Experimentally, RbPdF3 (Pm-3m) has a density of 5.16 g/cm³ (cubic perovskite, single crystal, pycnometry). Within DFT (r2SCAN), perovskite RbPdF₃ is found to have a ρ_calc of 5.20 g/cc, an energy above the convex hull of competing phases of -36 meV atom⁻¹ and an atomization energy per atom of 3.64 eV per atom.

Experiment gives SrMoO3 (Pm-3m) a density of 6.127 g/cm³ (cubic perovskite, theoretical density). cubic strontium molybdate(IV) was studied in DFT (r2SCAN), where its ρ_calc equals 6.07 g/cc, its energy above the convex hull of competing phases equals -7 meV atom⁻¹, its atomization energy per atom equals 5.83 eV per atom and its density of states at the Fermi energy equals 0.28 per eV per atom.

Within DFT (r2SCAN), rhombohedral cesium germanium tribromide is found to have a ρ_calc of 4.03 g/cc, an energy above the convex hull of competing phases of -30 meV atom⁻¹ and an atomization energy per atom of 2.95 eV per atom.

In experiments on SiF4 (I-43m), the density is 2.18 g/cm³. tetrafluorosilane (I4̄3m) was studied in r2SCAN+rVV10, where its ρ_calc equals 2.40 g/cc, its energy above the convex hull of competing phases equals -3327 meV atom⁻¹ and its atomization energy per atom equals 5.07 eV per atom.

Within DFT (r2SCAN), CsSiI₃ (R3m) is found to have a ρ_calc of 4.15 g/cc, an energy above the convex hull of competing phases of 129 meV atom⁻¹ and an atomization energy per atom of 2.63 eV per atom.

Experiment gives CsGeCl3 (hexagonal) a density of 3.15 g/cm³ (298 K). Within DFT (r2SCAN), rhombohedral perovskite cesium germanium trichloride is found to have a ρ_calc of 3.20 g/cc, an energy above the convex hull of competing phases of -25 meV atom⁻¹ and an atomization energy per atom of 3.23 eV per atom.

Within DFT (r2SCAN), perovskite-type RbNbO3 (Amm2) is found to have a ρ_calc of 5.45 g/cc, an energy above the convex hull of competing phases of 28 meV atom⁻¹ and an atomization energy per atom of 5.84 eV per atom.

PSCl₂F (Pnma) was studied in r2SCAN+rVV10, where its ρ_calc equals 1.99 g/cc and its atomization energy per atom equals 3.23 eV per atom.